First-principles data

With r²SCAN, we obtain for RbBiO2 (R-3m, #166) a theoretical density of 7.293 g cm⁻³, an average nearest-neighbor distance of 2.555 Å, a lattice parameter along the a axis of 3.625 Å, a c-axis lattice parameter of 19.59 Å and an avg. NN distance at the Rb site (6 neighbors) of 2.904 Å. With GGA-PBEsol, we obtain for ordered GeS0.125Te0.875 (Pmmm, #47) a theoretical density of 6.276 g cm⁻³, an average nearest-neighbor distance of 2.872 Å, a lattice parameter along the a axis of 4.134 Å, a b lattice parameter of 8.257 Å, a c-axis lattice parameter of 11.68 Å and an avg. NN distance at the Ge site (6 neighbors) of 2.922 Å.